Computed values

Q: What does GGA-PBEsol give for ZrCdCu in P-6m2 (remark: doubtful)?
A: The phonon-limited resistivity along the c axis at 300 K is 18.42 μΩ·cm.

Task: estimate the r²SCAN result for NiAs-type titanium monosulfide.
Answer: phonon-limited resistivity along the c axis at 300 K 46.84 μΩ·cm, electron-phonon coupling parameter 0.576 and conduction-electron mean free path at 300 K 3.411 nm

Q: What does r²SCAN give for BaAu in P63/mmc?
A: The phonon-limited resistivity along the c axis at 300 K is 15.48 μΩ·cm.

Task: estimate the r²SCAN result for Ti4SnC2Se in P-6m2 (remark: doubtful).
Answer: phonon-limited resistivity along the c axis at 300 K 72.13 μΩ·cm

Q: What does r²SCAN give for YScZnAg in P4mm?
A: The phonon-limited resistivity along the c axis at 300 K is 77.76 μΩ·cm.

Q: What does GGA-PBEsol give for NbAu2 in P6/mmm?
A: The phonon-limited resistivity along the c axis at 300 K is 7.913 μΩ·cm, the electron-phonon coupling parameter is 0.221 and the conduction-electron mean free path at 300 K is 12.09 nm.

Q: What does r²SCAN give for Pd2Si in P4/nmm?
A: The phonon-limited resistivity along the c axis at 300 K is 22.05 μΩ·cm, the electron-phonon coupling parameter is 0.226 and the conduction-electron mean free path at 300 K is 15.95 nm.
As measured, Pd2Si (Fe2P type, P-62m) has a resistivity of 13.7 μΩ cm (single crystal, along c, 298 K).

Task: estimate the r²SCAN result for YZrB4 in P6/mmm (remark: doubtful: two programs disagree under PBEsol).
Answer: phonon-limited resistivity along the c axis at 300 K 11.21 μΩ·cm